Calculated properties

| Formula | Space group | Theory | Result |
|---|---|---|---|
| Al4Cu15Si | P4/mmm, tetragonal | DFT (r2SCAN) | minimum Cu–Cu interatomic distance 2.53 angstrom; NN Cu–Si separation 2.53 angstrom; NN Cu–Al separation 2.57 angstrom |
| CsRbPuBr6 | P-31c | r²SCAN+rVV10 | NN Pu–Br separation 2.76 angstrom; NN Rb–Br separation 3.44 angstrom; NN Cs–Br separation 3.55 angstrom |
| Cu2RbH3 | Cmcm, orthorhombic | DFT (r2SCAN) | NN Cu–H separation 1.67 angstrom; NN Rb–H separation 3.17 angstrom |
| LiCuSn2Cl6 | R3 | r²SCAN+rVV10 | NN Cu–Cl separation 2.24 angstrom; NN Li–Cl separation 2.44 angstrom; NN Sn–Cl separation 2.62 angstrom |
| OsSi4As4 | P1 | DFT (r2SCAN) | NN Os–Si separation 2.33 angstrom; NN Si–As separation 2.33 angstrom |
| RaSeF | C2/m, monoclinic | r²SCAN+rVV10 | minimum Se–Se interatomic distance 2.38 angstrom; NN Ra–F separation 2.74 angstrom |
| PtCrSe4 | C2/m | r²SCAN+rVV10 | NN Cr–Se separation 2.51 angstrom; NN Pt–Se separation 2.51 angstrom |
| Na4Tb3ScS8 | R-3m | DFT (r2SCAN) | NN Sc–S separation 2.65 angstrom; NN Tb–S separation 2.74 angstrom; NN Na–S separation 2.88 angstrom |
| AlPd3Sc4 | P4/mmm, tetragonal | DFT (r2SCAN) | NN Sc–Pd separation 2.81 angstrom; NN Sc–Al separation 2.94 angstrom |
| bobierrite (Mg3(PO4)2·8H2O) | - | r²SCAN+rVV10 | NN H–O separation 0.98 angstrom; NN P–O separation 1.54 angstrom; NN Mg–O separation 2.02 angstrom |
| Ba3Sr2 | R-3m | DFT (r2SCAN) | NN Ba–Sr separation 4.44 angstrom |
| Sn5Au6Nd3 | Pmmn, orthorhombic | DFT (r2SCAN) | NN Au–Sn separation 2.66 angstrom; minimum Au–Au interatomic distance 2.89 angstrom; NN Nd–Au separation 3.25 angstrom; NN Nd–Sn separation 3.36 angstrom |
| OsLi3Cl8 | C222, orthorhombic | DFT (r2SCAN) | NN Os–Cl separation 2.29 angstrom; NN Li–Cl separation 2.30 angstrom |
| NH4Mg(HSO4)(SO4)·2H2O | P-1 | r²SCAN+rVV10 | NN H–O separation 0.97 angstrom; NN N–H separation 1.02 angstrom; NN S–O separation 1.45 angstrom; NN Mg–O separation 2.04 angstrom |
| C10H13NO2S | P-1, triclinic | r²SCAN+rVV10 | NN H–N separation 1.02 angstrom; NN C–H separation 1.08 angstrom; minimum C–C interatomic distance 1.33 angstrom; NN O–S separation 1.44 angstrom |
| SrCaCd2O4 | Cmmm | DFT (r2SCAN) | NN Ca–O separation 2.35 angstrom; NN Cd–O separation 2.41 angstrom; NN Sr–O separation 2.47 angstrom |